Calculated properties

[rev-vdW-DF2//r²SCAN+rVV10] amorphous SiO2 with 4.1 OH per nm² after the reaction O-H* + Ru(EtCp)(NC4H4) → O-Ru(EtCp)* + pyrrole, reaction Ru(EtCp)* + H2 → RuH* + EtCpH, 1.45 nm² supercell (remark: not checked against measurements; one patch of a glass that a learned potential made; the precursor's own reaction is doubtful; the reference surface relaxed to a lower form; the slab has a lower form): reaction energy (from the separated reactants to the separated products) = 4.16 eV, reaction energy (from the separated reactants to the separated products, with the surface annealed) = 3.08 eV
[r²SCAN+rVV10] TiN(111) with a full monolayer of O at the next-layer N lattice sites and 1/3 ML H bonded to O, reaction O-H* + Ru(cymene)(chd) → O-Ru(chd)(cymene·H)* (Ru(cymene)(chd) = (1,3-cyclohexadiene)(p-cymene)ruthenium), 0.93 nm² supercell (remark: not checked against measurements): reaction energy (from the separated reactants to the adsorbed products) = -0.18 eV
[rev-vdW-DF2//r²SCAN+rVV10] bare Ru(0001), reaction [C3H3N2]* + Ru(tmm)(CO)3 → [C3H3N2]Ru(tmm)(CO)2* + CO (Ru(tmm)(CO)3 = tricarbonyl(trimethylenemethane)ruthenium) at a full inhibitor layer of imidazole (bound by imidazole → C3H3N2* + ½ H2; 4.4 per nm²), 1.57 nm² cell (remark: not checked against measurements; the separated products may be too high): reaction energy (from the separated reactants to the separated products) = 0.47 eV
[rev-vdW-DF2//r²SCAN+rVV10] aminated m-HfO2(001) slab carrying bridge-bonded NH2 (3.8 nm⁻²) and bridge-bonded OH (3.8 nm⁻²), reaction N-H* + MoO2Cl2 → N-MoO2Cl* + HCl, 1.06 nm² supercell (remark: not checked against measurements; the slab has a lower form): reaction energy (from the separated reactants to the adsorbed products) = -0.86 eV, reaction energy (from the separated reactants to the separated products) = -0.32 eV, desorption energy of the gaseous product = 0.54 eV
[rev-vdW-DF2//r²SCAN+rVV10] bare Cu(111), reaction Cu(hfac)2 → Cu(hfac)* + hfac* (Cu(hfac)2 = bis(hexafluoroacetylacetonato)copper) at a full inhibitor layer of butanethiol (bound by BuSH → C4H9S* + ½ H2; 6.1 per nm²), 1.48 nm² cell (remark: not checked against measurements; a surface atom is drawn up, over an unknown barrier): reaction energy (from the separated reactants to the adsorbed products) = 0.78 eV
[r²SCAN+rVV10] W(110) surface covered by half a monolayer of oxygen on triply coordinated sites in a (2×1) pattern, reaction MoCl5 → MoCl4* + Cl*, 1.13 nm² supercell (remark: not checked against measurements): reaction energy (from the separated reactants to the adsorbed products) = -3.96 eV